{"formula": "AsSe2", "sg": "C2/m", "case": "(31-1) surface", "xc": "r2SCAN+D4", "surface energy σ [J/m2]": 0.2}
{"formula": "Ca2In", "sg": "Pnma", "case": "(112) surface", "xc": "r2SCAN+rVV10", "surface energy σ [J/m2]": 0.8}
{"formula": "Fe7Ga(PO4)8", "sg": "P1", "case": "(100) surface", "xc": "r2SCAN+U", "surface energy σ [J/m2]": 0.6}
{"formula": "Al₂CoHf₆ (21-30)", "sg": "P-62m", "case": "no spin", "xc": "r2SCAN", "surface energy σ [J/m2]": 2.0}